- rhombohedral Nb$_{3}$Mo$_{3}$AlSn (space group R3): r2SCAN+rVV10 formation energy from the elements -0.22 eV per atom